DFT results

r2SCAN run on monoclinic HfO₂ (P2₁/c), pair made of strontium substituting for hafnium and fluorine substituting for oxygen (Sr_Hf–F_O), defect charge -1, O site with CN = 3, host d(O–Hf) = 2.04–2.14 Å finished: Bader effective charge of an individual O atom at a distance of 2.3 Å from the defect center = -1.35 e, Bader effective charge of an individual O atom at a distance of 2.4 Å from the defect center = -1.29 e, Bader effective charge of an individual O atom at a distance of 2.5 Å from the defect center = -1.29 e, Bader effective charge of an individual Hf atom at a distance of 2.7 Å from the defect center = 2.65 e, Bader effective charge of an individual O atom at a distance of 2.8 Å from the defect center = -1.35 e, Bader effective charge of an individual O atom at a distance of 3.0 Å from the defect center = -1.34 e
r2SCAN run on baddeleyite (ZrO₂), pair made of scandium substituting for zirconium and fluorine substituting for oxygen (Sc_Zr–F_O), charge 0, on the O site with 3 Zr at 2.05 to 2.16 Å, atom: O with 3 Zr at 2.13 to 2.25 Å and 1 Sc at 2.18 Å, 2.2 Å from the defect finished: ground-state Bader charge of O = -1.36 e, Δq_Bader(O) relative to the pristine bulk = 0.00 e
r2SCAN on r2SCAN+rVV10 geometries run on (001)-oriented anatase TiO₂ after surface hydroxylation (4.7 × 10¹⁴ terminal OH groups/cm²), surface O atom (bonded to Ti; accepting an H bond from N, accepting 2 H bonds from O; 0.2 Å below the adsorbate-free surface's top heavy atom) beside reacted HNMe2 (turned into C2H8N (with H from the slab, with no bond to the surface)), surface coverage 0.78 nm⁻² (remark: the real surface's full reconstruction is left out; other products may be lower) finished: ground-state Bader charge of O = -1.11 e, final-state Bader charge of O, including the core-hole charge = -0.69 e
r2SCAN on r2SCAN+rVV10 geometries run on GaN(0001) slab with a mixed top termination of 75% Ga–NH₂ and 25% Ga–NH₃, O atom (in CHO2, which has no bond to the surface; bonded to C; accepting 2 H bonds from N; one of 2 alike) of reacted HCOOH (split into CHO2 (with no bond to the surface) and H (on N)), surface coverage 0.95 nm⁻² (remark: the slab has an unscreened polarization field; other products may be lower) finished: ground-state Bader charge of O = -1.26 e, final-state Bader charge of O, including the core-hole charge = -0.70 e, Bader electrons gained by the adsorbate upon core-hole creation (overestimates the charge transfer) = 0.12, initial-state O 1s CLS range over like atoms (max − min) = 0.22 eV